Calculated properties

Calculations on Al2InGaO6 [P-3m1, no. 164] with GGA-PBEsol yield a harmonic mean of the directional hole effective masses of 1.448 m0, a G<sub>Hill</sub> of 94.65 GPa, an aggregate Young's modulus Y (VRH) of 246.1 GPa, an elastic modulus C<sub>11</sub> of 319.8 GPa and an elastic modulus C<sub>12</sub> of 175.6 GPa.
Experimentally, unstrained SiC (4H, P63mc) has a band gap of 3.3 eV (approximate). With PBE0@PBE, we obtain for 4H-silicon carbide (-0.5% equibiaxial strain in (10-10)) a calculated bandgap of 3.78 eV.
Calculations on FeNiB<sub>2</sub> [Amm2] with TPSS yield a total magnetic moment per atom of 0.31 μ_B/atom.
Calculations on BaSrHf2O6 [Fm-3m] (-2.4% biaxial strain in the (001) plane) with GGA-PBE yield an atomic volume of 14.1 Å3/atom.
With GGA-PBEsol, we obtain for BaTi<sub>3</sub>O<sub>6</sub> [P4/mmm] an E<sub>f</sub> of -2.77 eV atom⁻¹.
With PBE+D3(BJ), we obtain for In<sub>2</sub>AlGaSSe<sub>3</sub> [P3m1] ([1-100] axis strained uniaxially by +1.6%) an atomic volume of 26.2 Å3/atom.
As measured, Si (Fd-3m) has a band gap of 1.1 eV (diamond structure, 0 K). Calculations on diamond cubic silicon with HSE06 hybrid DFT yield a calculated bandgap of 1.16 eV.
With GGA-PBE, we obtain for AgBiNCl [R3m] (remark: doubtful: it includes the strain energy of another functional's geometry) an E<sub>f</sub> of 0.24 eV atom⁻¹.
Calculations on KZnP [P63/mmc] (+2% biaxial strain in the (0001) plane) with revPBE (remark: without LO-TO splitting) yield a maximum zone-center phonon frequency (no LO-TO splitting) of 264 cm⁻¹.
With PET-OMat-S (machine-learned potential), we obtain for fluorite-type cobalt disilicide [Fm-3m] (-1.5% equibiaxial strain in (001)) a frequency of the lowest Γ-point optical mode (negative values denote imaginary frequencies) of 296.5 cm⁻¹.
With r2SCAN meta-GGA, we obtain for GeV3C3Sn [P3m1] (remark: doubtful: it includes the strain energy of another functional's geometry) an E<sub>f</sub> of 0.19 eV atom⁻¹.
With WC, we obtain for GaInZr2N4 [Cmmm] a calculated bandgap of 0.00 eV.
Calculations on BiGaTe<sub>2</sub>H<sub>2</sub> [Pmm2] with PET-MAD-S 1.6 (machine-learned potential) yield an E<sub>f</sub> of 0.20 eV atom⁻¹.
With GGA-PBE, we obtain for Cs3TiF7 [P4/mbm] (-2.4% biaxial strain in the (001) plane) a strain energy E<sub>s</sub> of 2.135 meV per atom and a ⟨σ<sub>∥</sub>⟩ (tension positive) of -0.677 GPa.
In experiments on TiO2 (P42/mnm), a = 4.593, c = 2.961 Å (rutile) and the density is 4.26 g/cm³ (rutile, 298 K). Calculations on rutile titania with GGA-PBEsol yield a unit cell dimension a of 4.592 Å, a cell parameter along the c axis of 2.940 Å, a density ρ of 4.279 g cm⁻³ and a mean nearest-neighbour distance of 1.943 Å.
Calculations on YScGa<sub>4</sub>N<sub>6</sub> [Cm] (-1.2% equibiaxial strain in (001)) with GGA-PBE yield an atomic volume of 12.9 Å3/atom.